scalar-relativistic ωB97M-V run on single gas-phase pair of neutral Ru and In atoms, spin treatment: unrestricted, state: lowest found (remark: unlike r2SCAN's) finished: twice the total spin projection (2S_z) at 0.45 Å = 3, twice the total spin projection (2S_z) at 1.8 Å = 1, twice the total spin projection (2S_z) at 2 Å = 1
r²SCAN with semicore states run on amorphous indium-gallium oxide (3:1 In:Ga), O atom (bonded to 3 In and 1 Ga at 1.88 to 2.39 Å), quenched, defect-free, sample ID 2 (remark: such values missed their lab check; a learned potential made the glass) finished: nuclear quadrupole coupling constant C_Q of ¹⁷O = -2.99 MHz
optB88-vdW//r²SCAN+rVV10 run on clean tungsten (110) surface, tetraisopropoxohafnium adsorbed on a full inhibitor layer of butanethiol (bound by BuSH → C4H9* + S* + ½ H2; 2.7 per nm²), in-plane cell area 1.48 nm² (remark: not checked against measurements; its electronic state is in doubt) finished: molecular adsorption energy, E(surface + molecule) − E(surface) − E(molecule) = -1.33 eV
r²SCAN+rVV10 run on SiMe2Cl2 adsorbed on bare α-Al2O3(0001), coverage 0.73 per nm², reacted: split into SiC2H6Cl (on O) and Cl (on Al), 1 Si-Cl bond opened (remark: not checked against measurements; other products may be lower) finished: reactive adsorption energy relative to the gas-phase molecule (negative = exothermic) = -2.11 eV
r²SCAN+rVV10 run on perovskite SrTiO3 with 1 La for Sr and 1 Al for Ti in 4 formula units, lowest arrangement found, (111) film at -2% biaxial strain, space group P1 (remark: not checked against measurements; for one orientation of the dopants) finished: average Al bond length = 1.899 Å, minimum Al bond distance d_min = 1.890 Å, effective coordination number (ECoN) of Al = 6, Δr_max(Al) from the ideal site = 0.00 Å, Δr_max(O) from the ideal site = 0.35 Å
PBE0-D3(BJ)//ωB97X-D3(BJ) run on gas-phase electron-impact dissociative ionization e + BH₂(PH₃) → BH(PH₃)⁺ + H + 2e (remark: not checked against measurements) finished: minimum energy thermochemically required for the reaction at 0 K = 11.21 eV
HSE06 run on hydrogen interstitial close to the amorphous HfO₂/amorphous In₂O₃ interface, distance to interface 2 = 2.1 Å, in a-In₂O₃, CN(O) = 1 at q = +1, CN(In) = 1 at q = -1 (remark: one site in one model; one charge is only metastable; includes a wider rearrangement of the stack; not converged with the cell's size; its depth differs with its charge; this method missed its lab check; includes rebonding) finished: ΔQ = (Σ m_i ΔR_i²)^½ between charge states +1 and -1 = 20.1 amu^½ Å
transition-state theory on r²SCAN+rVV10 run on α-cristobalite SiO2(101) with 4.9 single silanols per nm², etch step (*O)3Ge(OH) + HF(g) + H2O(g) → (*O)3GeF + H2O(g) + H2O(g) (HF replacing OH, with H2O as the proton's relay; Ge in place of the reacting Si atom), 1.63 nm² cell (remark: this method missed its lab check on barriers; a lower path may exist; the products lie above the transition state) finished: log₁₀[k(25 °C)/s⁻¹] for reaction from the adsorbed complex = 1.7, log₁₀[k(250 °C)/s⁻¹] for reaction from the adsorbed complex = 6.1, log₁₀[k(600 °C)/s⁻¹] for reaction from the adsorbed complex = 8.4
binary-encounter-Bethe (BEB) theory on Hartree-Fock orbitals with an ωB97M-V threshold run on gaseous Ta(NtBu)(OH), name: (tert-butylimido)(hydroxo)tantalum (remark: not checked against measurements; Hartree-Fock's electronic state may differ from DFT's; spin-contaminated) finished: maximum total electron-impact ionization cross section = 19.7 Å², electron energy at the ionization cross section maximum = 72 eV
r²SCAN-D4//ωB97X-D3(BJ) run on gas-phase dissociative ionization e⁻ + Co(acac)3 → Co(acac)2⁺ + acac + 2 e⁻, acac: acetylacetonato (remark: not checked against measurements) finished: minimum energy thermochemically required for the reaction at 0 K = 9.45 eV
HSE06 run on near-interface carbon interstitial in SiO₂/4H-SiC(11̄00), in amorphous SiO₂, 5.7 Å from interface 1, coordinated by 1 O and 1 Si in charge state +2 and by 1 O and 2 Si in charge state -2 (remark: one site in one model; one charge is only metastable; includes a wider rearrangement of the stack; the defect moves or rebonds away from this site; this method missed its lab check) finished: -1/-2 CTL referenced to the 4H-SiC VBM = 4.45 eV, E_CBM − ε(-1/-2) in 4H-SiC = -1.31 eV, (-1/-2) charge transition level above the VBM of amorphous SiO₂ = 6.75 eV, CTL (-1/-2) depth below the a-SiO₂ CBM = 0.73 eV
DD-RSH-CAM (Thomas-Fermi range) run on amorphous oxide of aluminum, tin and zinc, metal atomic ratio 1:2:4 (remark: a learned potential made the glass; not checked against measurements; this method's gaps are too wide, to judge by measurements on In-Ga-Zn oxides; larger cells give narrower gaps) finished: theoretical gap measured between the tail states = 4.56 eV
r²SCAN-D4//PBE0-D3(BJ) run on gas-phase reaction InF3 + NH3 → InF2(NH2) + HF (remark: not checked against measurements) finished: reaction enthalpy at 298 K = 30.1 kJ mol⁻¹
HSE06 run on 4H-SiC, Sn_C, Wyckoff position 2b, coordinated by 4 Si at an average distance of 1.88 Å, chemical potentials referenced to the elemental phases (Δμ_i = 0) (remark: not checked against measurements) finished: midgap formation energy = 8.22 eV, most stable charge state with the Fermi level at midgap = 0.00 e, E_form at the VBM (q = +3) = 6.83 eV, E_form at the VBM (q = +2) = 6.90 eV, E_form at the VBM (q = +1) = 7.32 eV, E_form at the VBM (q = 0) = 8.22 eV
ωB97M-V//ωB97X-D3(BJ) run on gaseous SnH3(OMe), name: trihydrido(methoxo)tin finished: oxygen 2p content of the orbital vacated by vertical electron removal = 74 %, hydrogen 1s content of the orbital vacated by vertical electron removal = 20 %, carbon 2p content of the orbital vacated by vertical electron removal = 4 %, r_rms (ionized orbital, vertical ionization) = 1.5 Å
r²SCAN run on polar orthorhombic (Pca21) Hf0.5Zr0.5O2 with Zn on 3.12% of the cation sites and compensating vacancies on 1.56% of the O sites, (111) film at 0% biaxial strain, one quasi-random Zr16Hf15ZnO63 cell (remark: not checked against measurements) finished: mean static relative permittivity at constant strain = 23.8, static dielectric constant normal to the film at fixed strain = 23.8, direction-averaged optical permittivity = 4.83, static dielectric constant along the long a axis at fixed strain = 20.4, static relative permittivity ε_r along the b axis at constant strain = 25.5, static dielectric constant along the polar c axis at fixed strain = 25.5
CCSD(T)//ωB97X-D3(BJ) run on gas-phase reaction NH3 + cyclo[OSiH2OSiH2OSiH2OSiH2] → NH2SiH2OSiH2OSiH2OSiH2OH, second reactant: a molecular model of a siloxane ring of four Si; surface modeled: silica (remark: not checked against measurements) finished: enthalpy of reaction at 298 K = 44.3 kJ mol⁻¹
PBEsol ΔSCF on r²SCAN+rVV10 geometries run on hydroxylated monoclinic ZrO₂(1̄11) surface (4.5 bridging OH/nm²), O atom (in C4H10O3P; bonded to P, and to Zr of the surface) of reacted BuPO3H2 (split into C4H10O3P (on Zr) and H (on O)), surface coverage 0.75 nm⁻² (remark: not checked against measurements; other products may be lower) finished: core-level O 1s binding-energy shift (relative to O bonded to P in gaseous BuPO3H2) = -0.78 eV
PBE0-D3(BJ)/SMD//B3LYP-D4 with no outer waters run on reaction [ReO₂Cl₂(OH)(H₂O)] (distorted octahedral, S = 0) → [ReO₂Cl₂(OH)] (trigonal bipyramidal, S = 0) in water, stoichiometry completed with H₂O(l) (remark: not checked against measurements) finished: ΔG⦵ at 25 °C = 15.9 kJ mol⁻¹
r²SCAN run on Ca-substituted wurtzite ZnO (25% cation-site substitution), (0001) film, in-plane biaxial strain -3%, a single quasi-random Zn₃₆Ca₁₂O₄₈ configuration (remark: not checked against measurements) finished: piezoelectrically stiffened longitudinal sound velocity along the c axis = 6.44 km/s
optB88-vdW//rev-vdW-DF2 run on CH₃C(O)CHCHC(CC)CC* on Ru(101̄1) (remark: the same calculation in rev-vdW-DF2 missed its lab check) finished: formation energy E_f with respect to gaseous CH₄, H₂O and H₂ = 9.14 eV
rev-vdW-DF2 run on Mo(CO)₄* → Mo(CO)₃* + CO* on Mo(111) finished: Mo–C distance in the transition state, breaking bond = 2.78 Å, transition-state imaginary-mode wavenumber with immobile slab atoms, sign dropped = 78 1/cm, net adsorbate charge at the transition state from Bader analysis = -2.38 e, ZPVE correction to the forward barrier height = -0.01 eV
rev-vdW-DF2//r²SCAN+rVV10 run on CuCl₂(001) facet, reaction Cu* + 2 Cl* + THF(g) → Cu vacancy + CuCl2(THF)(g) at a top Cu atom (originally bonded to 4 Cl), 1.67 nm² slab cell (remark: not checked against measurements; a lower magnetic state may exist; its electronic state is in doubt) finished: overall reaction energy, normalised to the number of atoms removed = 2.11 eV
r²SCAN+rVV10 run on one Hf atom on free-standing monolayer 1T-PtS2 with two S vacancies, one in each face and as close as they can be, where it lands (remark: this method missed its lab check) finished: distance of the atom from the monolayer mid-plane = 1.14 Å
HISS + transition-state theory with a kT/h prefactor run on O vacancy near the amorphous HfO₂/amorphous Al₂O₃ interface, 1.9 Å into the amorphous Al2O3 from interface 1, total charge +1, reaction: H in the O vacancy → the vacancy + H on a nearby anion (remark: one path at one site in one model; not checked against measurements) finished: log10 of the forward rate constant (s⁻¹) from the ZPE-corrected barrier at 125 °C = -32.6, log10 of the forward rate constant (s⁻¹) from the ZPE-corrected barrier at 400 °C = -13.8, log10 of the backward rate constant in s⁻¹, including ZPE correction, at 125 °C = -0.2, log10 of the backward rate constant in s⁻¹, including ZPE correction, at 400 °C = 5.4
rev-vdW-DF2 run on scission of chemisorbed SiI into I and Si adatoms on Si-terminated Mo₃Si(110) (remark: this method missed its lab check; the saddle has no imaginary mode on a rigid slab; the saddle is mainly another motion than the bond's breaking) finished: transition-state energy relative to the adsorbed reactant = 0.15 eV
HSE06 on r²SCAN geometries run on low-density non-crystalline InGaZnO₄ (mass density 4.75 g/cm³), O atom (bonded to 4 Zn at 1.90 to 2.03 Å), quenched, defect-free, sample ID 6 (remark: such values missed their lab check; a learned potential made the glass) finished: nuclear quadrupole coupling constant C_Q of ¹⁷O = 1.87 MHz
transition-state theory on rev-vdW-DF2//r²SCAN+rVV10 run on amorphous HfO₂ film surface with an areal OH density of 6.7/nm², reaction C4H4N* + H2O → pyrrole + OH* at a full inhibitor layer of pyrrole (bound by pyrrole + OH* → C4H4N* + H2O; 3.3 per nm²), at a gas pressure of 10 Pa, in a 1.19 nm² simulation cell (remark: r2SCAN+rVV10 missed its lab check on layers' densities and losses; one patch of a glass that a learned potential made) finished: activation energy from the local Arrhenius slope for gaseous product desorption at 250 °C = 0.65 eV, base-10 logarithm of the product desorption rate constant in s⁻¹ at 250 °C = 10.3
r²SCAN on r²SCAN+rVV10 geometries run on NH₂/NH-terminated β-Si₃N₄(0001) with 6.0 NH₂ nm⁻² and 6.0 NH nm⁻², Si atom (in ClH2Si; bonded to 2 H and Cl, and to N of the surface) of the adsorbed product of the step N-H* + SiH2Cl2 → N-SiH2Cl* + HCl, surface coverage 0.67 nm⁻² (remark: the product may have lower forms) finished: Bader charge on Si in the ground state = 2.81 e, Bader charge of Si with the core hole (hole charge included) = 2.27 e, screening electrons gained by the adsorbate with the core hole (Bader count, which overstates charge transfer) = 0.38
r²SCAN run on La-substituted wurtzite Al₀.₆₇Sc₀.₃₃N (16.7% cation-site substitution), (0001)-oriented film at -2% biaxial strain, single Al₂₄Sc₁₆La₈N₄₈ special quasirandom structure, monodomain (remark: the same calculation in r2SCAN+rVV10 missed its lab check) finished: effective piezoelectric coefficient d33,f of a clamped film along the film normal = 6.99 pm/V
r²SCAN run on am-In₂O₃, In atom (bonded to 6 O; 3.73 Å from the defect) at interstitial H (charge -1; as H on metal; nearest metals In at 1.8 Å, In at 2.0 Å, In at 2.5 Å, In at 3.3 Å and In at 3.7 Å) (remark: such values missed their lab check, which had only other elements; a learned potential made the glass; usually not the lowest form at this charge) finished: ¹¹⁵In quadrupole coupling C_Q (eQV_zz/h) = 286 MHz, asymmetry parameter of the nuclear quadrupole interaction = 0.61
ωB97X-D3(BJ) run on gaseous PGMEA⁻, doublet, in loosely held pieces, anion of: 1-methoxy-2-propyl acetate (remark: the ion is at best metastable) finished: ZPE correction = 4.688 eV